Formula & Case & Theory & Remark & Stretching force constant between Se and Si (the 4 nearest Si) [eV/Å²] \\
\hline
diamond cubic elemental silicon & substitutional Se dopant, charge-neutral & HSE06 & rough, as its electronic state depends on the k-points; the force constants are rough & 2.1 \\